DFT results

Pca2₁ Hf<sub>0.5</sub>Zr<sub>0.5</sub>O<sub>2</sub> with 3.12% La on cation sites and 1.56% F on anion sites, zero stress, single Zr<sub>16</sub>Hf<sub>15</sub>LaO<sub>63</sub>F SQS, lowest-energy unconstrained switching path found, 32 f.u. reversed | HSE06 on r2SCAN+rVV10 geometries | calculated bandgap energy (at the transition state) 5.71 eV
rutile GeO<sub>2</sub> (space group P4<sub>2</sub>/mnm, No. 136), Ga<sub>Ge</sub> center, charge 0, spin 1/2, about Cs symmetry, nucleus: O with 3 Ge at 1.86 to 1.92 Å, 2.66 Å from the atom with the most spin, mean of 2 alike | HSE | ¹⁷O hyperfine coupling (A<sub>xx</sub> + A<sub>yy</sub> + A<sub>zz</sub>)/3 -1.54 MHz | electron–nuclear dipolar coupling constant T for ¹⁷O (A∥ = A<sub>iso</sub> + 2T) -3.95 MHz | nuclear quadrupole coupling constant of ¹⁷O 7.58 MHz | asymmetry parameter η 0.10 | net unpaired spin inside the atomic Voronoi polyhedron 0.018 electrons | p contribution to the site's PAW-sphere spin magnetisation 0.017 electrons
wurtzite GaN (space group P6<sub>3</sub>mc, No. 186), Ca<sub>Ga</sub>-P<sub>N</sub> associate, charge 0, C3v symmetry, local vibrational mode: the highest of 2, 2-fold degenerate, in a phonon gap | r²SCAN (remark: its lab check passed, but had no case like this) | harmonic vibrational wavenumber 463 cm^-1
otherwise clean (110)-oriented InSb surface, reaction PH3(g) + CH3* → PH2* + CH4(g) (exchange with a surface group; the molecule's H atom bonds to the surface group's C atom, and the rest of the molecule stays on the surface) at a surface In atom, next to an H-covered Sb atom, in-plane cell area 1.80 nm² | transition-state theory on HSE06-D3(BJ)//r2SCAN+rVV10 (remark: not checked against measurements) | log10 r (r in s⁻¹ per free site), from the gas phase at 1 Torr and 300 °C -1.5 | log10 r (r in s⁻¹ per free site), from the gas phase at 1 Torr and 400 °C -1.1 | log10 r (r in s⁻¹ per free site), from the gas phase at 1 Torr and 500 °C -0.7 | log10 of the surface reaction rate constant in s⁻¹, starting from the adsorbed state, at 300 °C 1.7 | log10 of the surface reaction rate constant in s⁻¹, starting from the adsorbed state, at 400 °C 3.1 | log10 of the surface reaction rate constant in s⁻¹, starting from the adsorbed state, at 500 °C 4.2